DFT results

When Hg2 Se3 Te2 Zn3(11-20) (R3m) (6.3 Å film) is calculated with PBEsol, the CBM depth below vacuum is 4.09 eV. We ran PBEsol on Ba1 La1 N1 O1(010) (Pca2_1) (8.6 Å film) and found that its CBM depth below vacuum is 1.05 eV. When wurtzite CdO(11-20) (3.6 Å film) is calculated with PBEsol, the CBM depth below vacuum is 4.80 eV. When As4 Bi1 La5(11-20) (R-3m) (4.4 Å film) is calculated with r2SCAN, the CBM depth below vacuum is 2.61 eV. When Cd1 Se3 Zn2(11-20) (P3m1) (8.2 Å film) is calculated with PBE0@PBE, the CBM depth below vacuum is 3.47 eV. When a slab cut parallel to the (110) plane of F2 Mg1 (about 10 Å thick, with Br for the outermost F) is calculated with r2SCAN+D3(BJ)-ATM, the CBM depth below vacuum is 3.45 eV. We ran PBEsol on Ca4 S5 Sr1(100) (C2/m) (5.8 Å film) and found that its CBM depth below vacuum is 3.21 eV. We ran r2SCAN on a V_Si (q = 0) center (site 1 of 2) in a sheet of As2 Si1 (48-atom cell) and found that its CBM depth below vacuum is 4.74 eV. When the (100) surface of In2Al3P2As3 (C2) (9.1 Å film) is calculated with r2SCAN+SOC, the CBM depth below vacuum is 3.49 eV. We ran PBEsol on Ir1 K1 S2(11-20) (P-3m1) (14.7 Å film) and found that its CBM depth below vacuum is 2.93 eV. When Cd1 Hg1 Te2(110) (I-42d) (6.9 Å film) is calculated with PBEsol, the CBM depth below vacuum is 3.95 eV. When Ba1 Se3(001) (Cmcm) (14.6 Å film) is calculated with HSE06, the CBM depth below vacuum is 3.50 eV. When the (11-20) surface of CdHgS2 (P3m1) (10.4 Å film) is calculated with r2SCAN, the CBM depth below vacuum is 4.38 eV. We ran TASK on the (010) surface of Mg2Cd2STe3 (Cm) (6.7 Å film) and found that its CBM depth below vacuum is 2.50 eV. We ran PBEsol on Pb2 S1 Se1(100) (Pmn2_1) (8.6 Å film) and found that its CBM depth below vacuum is 3.56 eV. We ran HISS on Cl1 Na1 O2(100) (C2/c) (11.6 Å film) and found that its CBM depth below vacuum is 1.29 eV. When the (110) surface of SrSnS2 (Pmn21) (11.7 Å film) is calculated with optB86b-vdW, the CBM depth below vacuum is 2.96 eV. We ran r2SCAN+rVV10 on an atomically thin sheet of Hg1 Se1 (Pnma) (2 layers) and found that its CBM depth below vacuum is 4.42 eV. We ran MS-B86bl on As2 La1(001) (P2_1/c) (15.2 Å film) and found that its CBM depth below vacuum is 3.11 eV. When an atomically thin sheet of Bi1 H1 O6 Se2 is calculated with HISS (remark: doubtful), the CBM depth below vacuum is 1.58 eV. When Cl6 K1 Li1 Pd1(11-20) (P312) (9.4 Å film) is calculated with rSCAN, the CBM depth below vacuum is 7.08 eV. When In1 N6 Sc2 Y3(100) (C2/m) (10.0 Å film) is calculated with r2SCAN+D3(BJ), the CBM depth below vacuum is 2.14 eV. We ran PBEsol on Cu1 K2 Se4 V1(100) (Fddd) (4.2 Å film) and found that its CBM depth below vacuum is 3.80 eV. When an atomically thin sheet of Mo1 O4 Zn1 (C2/c) (1 layer) is calculated with r2SCAN+rVV10, the CBM depth below vacuum is 4.62 eV.